Within ωB97M-V//r2SCAN+rVV10 with a CCSD(T) cluster correction, the reaction O-H* + SbCl3 → O-SbCl2* + HCl (first ligand exchange) on α-cristobalite SiO2(101) surface with a single-silanol density of 4.9 nm⁻² (1.63 nm² slab cell) (remark: r2SCAN+rVV10 missed its lab check on barriers) is found to have a surface reaction barrier from the adsorbed reactant, E_act of 0.67 eV, a transition-state energy relative to the separated reactants of 0.00 eV, a reverse activation barrier, largest minimum-to-saddle rise of 0.23 eV and a max(E_j − E_i) over all states i and later states j of the reaction path, including the desorbed state of 0.75 eV.